Compound, Symmetry, Method, Maximum polar-mode LO frequency ωLO [1/cm]
AlGa7As8, F-43m, DFT-r2SCAN, 366